We ran HSE06-D3(BJ) on r2SCAN+rVV10 geometries on 1L PtSe2 on 1L HfSe2 in parallel orientation with AbC BcA registry (site order bottom to top, uppercase = anion, coherently strained layers) (remark: not checked against measurements; sensitive to the layer spacing, which this method didn't relax) and found that its energy relative to AbC AbC stacking is 42.84 meV per unit cell.

When parallel-stacked bilayer HfSe2 in the AbC BcA configuration (registry given bottom first, anions in caps) is calculated with optB86b-vdW (remark: not checked against measurements; sensitive to the choice of valence shells), the energy relative to AbC AbC stacking is 31.56 meV per unit cell and the interlayer spacing between the facing atomic planes is 3.198 Å.

We ran r2SCAN+rVV10 on a parallel bilayer of SnSe2 in AbC CaB stacking (registry given bottom first, anions in caps) (remark: not checked against measurements) and found that its energy relative to AbC AbC stacking is 84.91 meV per unit cell and its interlayer spacing between the facing atomic planes is 3.868 Å.

We ran HSE06-D3(BJ) on r2SCAN+rVV10 geometries on a parallel bilayer of ZrSe2 in AbC CaB stacking (registry given bottom first, anions in caps) (remark: not checked against measurements; sensitive to the layer spacing, which this method didn't relax) and found that its energy relative to AbC AbC stacking is 142.04 meV per unit cell.

When a parallel bilayer of SnS2 on HfS2 with its upper layer shifted 7/12 of the cell's long diagonal from AbC CaB stacking (sites lettered from the bottom, anions in capitals, strained to a common lattice, AbC AbC is at 1/3) is calculated with r2SCAN+rVV10 (remark: not checked against measurements), the energy relative to AbC AbC stacking is 16.69 meV per unit cell, the interlayer spacing between the facing atomic planes is 3.171 Å and the electrostatic potential step (vacuum above minus below) is -27.1 mV.

We ran DFT-LDA on a parallel bilayer of PtSe2 midway between AbC AbC and AbC BcA stacking (sites lettered from the bottom, anions in capitals) (remark: not checked against measurements; rough, as the gap is nearly or fully closed) and found that its energy relative to AbC AbC stacking is 99.51 meV per unit cell and its interlayer spacing between the facing atomic planes is 2.883 Å.

We ran HSE06-D3(BJ) on r2SCAN+rVV10 geometries on a parallel bilayer of SnS2 on ZrS2 midway between AbC AbC and AbC BcA stacking (sites lettered from the bottom, anions in capitals, strained to a common lattice) (remark: not checked against measurements; sensitive to the layer spacing, which this method didn't relax) and found that its energy relative to AbC AbC stacking is 32.33 meV per unit cell.

We ran rev-vdW-DF2 on parallel-stacked bilayer PtS2 in the AbC BcA configuration (registry given bottom first, anions in caps) (remark: not checked against measurements; sensitive to the choice of valence shells) and found that its energy relative to AbC AbC stacking is 47.61 meV per unit cell and its interlayer spacing between the facing atomic planes is 2.993 Å.